First-principles data

Formula; Space group; Case; Theory; Remark; Result
cubic double perovskite AlO6Sr2Ta; -; substitutional Zn impurity at the Al site, 1 out of 4; r2SCAN meta-GGA; -; largest spin moment on one atom 0.178 μB
PdTa2V6; Immm; -; PET-OMat-S (machine-learned potential); -; volume 14.7 Å³ per atom
Cu2Sc2Sn(100); P4/mbm; film thickness 3.5 Å; HSE06 hybrid DFT; doubtful: it includes the strain energy of another functional's geometry; surface energy 1.40 J/m²
AsSn(100); I4mm; film thickness 4.0 Å; r2SCAN meta-GGA; -; surface energy 0.54 J/m²
Ir2CoPt; R3m; (11-20) surface, 5.4 Å film; HISS; doubtful; work function 4.87 eV
Hf2NbS3Te3; P3m1; neutral Hf self-interstitial, 36-atom supercell; rVV10; -; density of states within about 0.4 eV of the Fermi level 0.367 states/eV per atom
BeCd2SeTe2; I-4m2; (100) surface, 8.5 Å film; MS0; -; calculated band gap 1.70 eV
P4Sn3(11-20); R-3m; film thickness 8.2 Å; AM05; doubtful: it includes the strain energy of another functional's geometry; surface energy 0.44 J/m²
AlIn2P3; Pm; substitutional Zn impurity at the Al site (site 2 of 2), 1 out of 4; r2SCAN meta-GGA; -; substitution energy 1.56 eV
Zr6AlC4; P21/m; neutral Al vacancy, 44-atom cell, from the pure elements; DFT (PBEsol); -; defect formation energy 2.13 eV
Cd4Mg2S2Se3Te; Cm; -; HSE06 hybrid DFT; -; energy of formation -0.92 eV per atom
IrV9(010); C2/m; film thickness 6.3 Å; r2SCAN meta-GGA; -; "mean distance to the nearest neighbour 2.501 Å; distance between the film's outermost nuclei 4.241 Å; shortest distance between two atoms 2.476 Å"